Formula & Symmetry & System & Functional & Remark & Result \\
\hline
Ba3Fe2LaO9 & P-3m1, No. 164 & - & LDA+U & - & near-Fermi-level density of states (DOS, window half-width ≈ 0.4 eV) 0.278 states/eV per atom; spin polarisation near the Fermi level 42.82 %; largest atomic spin magnetic moment 3.316 Bohr magnetons \\
ClMoO5PRb & P4/nmm, No. 129 & (100) face, 12.9 Å film & LDA & doubtful: it includes the strain energy of another functional's geometry & surface energy γ 0.6 J/m^2 \\
AgBiLa2 & P4/mmm, No. 123 & neutral Ag_La, 32-atom cell & r2SCAN & - & mean radial shift ⟨Δr⟩ of the defect's first neighbours (negative if inward) -0.097 Å; displacement d_max of the most displaced host atom 0.324 Å \\
Cr4NiV5 & P4/mmm, No. 123 & (110) face, 8.2 Å film & vdW-DF3-opt2 & doubtful: it includes the strain energy of another functional's geometry & surface energy γ 3.0 J/m^2 \\
NaCoF3 & Pnma & (100) surface, 8.4 Å film & PBEsol & not the ground state & largest atomic spin magnetic moment 2.610 Bohr magnetons \\
GeHfNi & Pnma, No. 62 & (010) face, 7.7 Å film & r2SCAN+rVV10 & - & near-Fermi-level density of states (DOS, window half-width ≈ 0.2 eV) 0.741 states/eV per atom \\
FeMn4Ni4Pt & P4mm, No. 99 & (110) face, 4.1 Å film & PBEsol & - & near-Fermi-level density of states (DOS, window half-width ≈ 0.2 eV) 0.778 states/eV per atom; spin polarisation near the Fermi level -27.79 %; largest atomic spin magnetic moment 3.662 Bohr magnetons \\
Cu3Ni2Pt & R-3m, No. 166 & (0001) face, 18.8 Å film & r2SCAN & - & vacuum work function 5.0 eV \\
AlF5In2 & C2/c, No. 15 & Tl_In, 1 in 8 & PBE0 & doubtful: the cells may differ in a second way, such as a distortion that only some of them made, so their differences needn't come from the stated change & calculated widest gap in the density of states around EF 3.596 eV; calculated electronic gap between occupied and empty levels 3.596 eV \\
AgAlClBr3 & P1 & - & HSE06 & doubtful: the cell may not be fully relaxed & unit-cell edge length a 6.189 Å; b 6.289 Å; lattice constant c 6.905 Å; ρ 3.257 g cm⁻³ \\
BaIn2Ir & R3m, No. 160 & (11-20) face, 4.7 Å film & r2SCAN & - & calculated bandgap 0.0 eV \\
Zn7SeTe6 & R3m & - & PBEsol & - & unit-cell edge length a 4.250 Å; lattice constant c 72.76 Å \\
Ba3LaO4 & P-1 & - & PBEsol & - & near-Fermi-level density of states (DOS, window half-width ≈ 0.4 eV) 0.231 states/eV per atom \\
Al6As5N & P31m, No. 157 & - & PBE0 & - & strong-absorption onset (α = 10 μm⁻¹) 3.998 eV; power reflection coefficient at 589 nm 23.60 %; refractive index at 589 nm 2.890; extinction coefficient at 589 nm 0.000; refractive index at 193 nm 2.479; extinction coefficient at 193 nm 2.909 \\
BrClTh & P2_1/m, No. 11 & I_Br, 1 in 8 & r2SCAN+D3(BJ) & - & near-Fermi-level density of states (DOS, window half-width ≈ 0.4 eV) 0.439 states/eV per atom \\
AlCr3Hf2 & R-3m, No. 166 & Ge_Al, 1 in 4 & PBEsol & - & substitution energy E_sub -0.8 eV \\
CoNi12PdPt2 & Fmm2, No. 42 & - & r2SCAN & - & net magnetic moment μ 0.8 μ_B/atom \\
EuCd2Sb2 & P-3m1 & (0001) surface, 14.9 Å film & PBEsol & - & vacuum work function 3.8 eV \\
tetragonal YC2 & I4/mmm & (001) surface, 9.2 Å film & r2SCAN & - & near-Fermi-level density of states (DOS, window half-width ≈ 0.2 eV) 0.363 states/eV per atom \\
B2S2O9 & - & neutral B vacancy in a sheet, 52-atom cell & HSE12s & doubtful & ionization potential (IP) 9.7 eV \\
ClHOSr & P6_3mc, No. 186 & (11-20) face, 10.3 Å film & vdW-DF3-opt2 & - & EA 2.1 eV \\
Pd3Au4 & Immm & - & PBEsol & - & near-Fermi-level density of states (DOS, window half-width ≈ 0.2 eV) 0.519 states/eV per atom; shear modulus (VRH average) 47.78 GPa; E_VRH 132.1 GPa; Poisson's ratio (Hill) 0.383; speed of sound (longitudinal, polycrystalline) 3.901 km s⁻¹; shear sound speed (polycrystalline) 1.700 km s⁻¹ \\
PtNi2Ga & I-4m2 & neutral Ga-on-Pt antisite, 32-atom cell & r2SCAN & - & near-Fermi-level density of states (DOS, window half-width ≈ 0.4 eV) 0.940 states/eV per atom \\
ordered In0.625Al0.375P0.875As0.125 & R3m, No. 160 & Sb_P (site 6 of 7), 1 in 28 & DD-PBE0 & - & calculated widest gap in the density of states around EF 1.141 eV; calculated electronic gap between occupied and empty levels 1.141 eV \\